DFT results

Calculations on the gas-phase ion-pair dissociation e⁻ + PtOBr2 → PtOBr⁺ + Br⁻ + e⁻ with B2GP-PLYP-D3(BJ)//ωB97X-D3(BJ) (remark: not checked against measurements; a ground state's spin is unsure) yield a thermodynamic threshold energy at 0 K of 8.72 eV.